DFT results

r2SCAN run on SmKFr2F6 (#225) finished: nearest neighbours (Sm–F) = 2.24 Å, nearest neighbours (K–F) = 2.57 Å, nearest neighbours (Fr–F) = 3.40 Å